According to MS2, lacunar spinel GaNb₄S₈ has a Nb spin moment of 0.00 Bohr magnetons.
At the MS2 level, NbFeSb (F-43m) shows a Nb spin moment of 0.00 Bohr magnetons and a Fe spin moment of 0.00 Bohr magnetons.